Computed values

Sn2ZnNi4Y (11-20) surface (space group R-3m), 6.3 Å thin film | HSE06 (remark: doubtful: it includes the strain energy of another functional's geometry) | surface energy 1.4 J/m²
BaCaCu2Si2 (space group P-3m1) | HSE06 | density of states within about 0.4 eV of the Fermi level 0.415 states/eV per atom
HfFe4Ge2 (space group P42/mnm), (100) surface, 6.9 Å film | PBEsol+DMFT | largest lasting moment of a d shell in the paramagnet 2.499 μB | largest instantaneous moment of a d shell 2.720 μB
SnGe11 (space group Pmm2) | r2SCAN | lattice constant a 4.064 Å | lattice constant b 12.21 Å | lattice constant c 5.751 Å
Ti2IrRh9 (space group P4/mmm), neutral Ir vacancy, 48-atom cell, from the pure elements | PBEsol (remark: doubtful) | formation energy 1.8 eV
PtZrSSe3 (space group Pm), 2D sheet, layer count 1 | HSE06+D3 | calculated band gap 1.3 eV
CdRbKCl2Br2 (space group Cmcm) | PET-OMAD-S+D3(BJ) (machine-learned potential) | shear modulus (Hill average) 7.43 GPa | Young's modulus (Hill average) 20.19 GPa | highest zone-centre vibration of the computed cell 292.8 cm⁻¹ | energy of mixing from Rb2CdCl2Br2 and K2CdCl2Br2 in the I4/mmm structure 1.152 meV/atom | Poisson's ratio (Hill average) 0.359 | longitudinal speed of sound in a polycrystal 3.036 km/s
Zr2Mn2CGe2 (space group I4/mmm) | MACE-MPA-0 (machine-learned potential) | elastic constant C44 64.91 GPa | Poisson's ratio (Hill average) 0.232 | longitudinal speed of sound in a polycrystal 5.648 km/s | transverse speed of sound in a polycrystal 3.337 km/s | elastic Debye temperature 449.7 K
SbPbF7 (space group P-1), In at the Pb position, 1-in-4 replacement | r2SCAN+rVV10 | lattice constant a 4.654 Å | lattice constant b 7.316 Å | lattice constant c 7.555 Å | mean distance from the doped site to its nearest neighbour 2.111 Å | change in volume per atom -0.733 %
ReMn3O6 (010) surface (space group P21/c), 7.8 Å thin film | r2SCAN (remark: not the ground state; doubtful) | surface energy 0.9 J/m²
SnZrSe4 (space group C2/m), 2D sheet, layer count 1 | r2SCAN+rVV10 (remark: doubtful: it includes the strain energy of another functional's geometry) | formation energy -0.9 eV per atom
BeSr3N2O (space group P4/mmm), Ga at the Be position, 1-in-4 replacement | HSE06 | calculated gap between filled and empty levels 0.000 eV
KN2O2SF5 (space group P21/m), P at the S position, 1-in-4 replacement | LDA (remark: doubtful: it includes the strain energy of another functional's geometry) | substitution energy -3.8 eV
Ni2CoTa (100) surface (space group I-4m2), 3.6 Å thin film | MS-PBEl | work function 4.2 eV
Pt4La2GeSi3 (space group P-4m2), neutral Pt on the Si site (5-fold site), 30-atom host supercell | r2SCAN | density of states within about 0.4 eV of the Fermi level 0.442 states/eV per atom
BiMnAsO5 (space group P-1), Ni at the Mn position, 1-in-4 replacement | r2SCAN+rVV10 | net spin moment of the cell 3 μB | largest spin moment on one atom 4.337 μB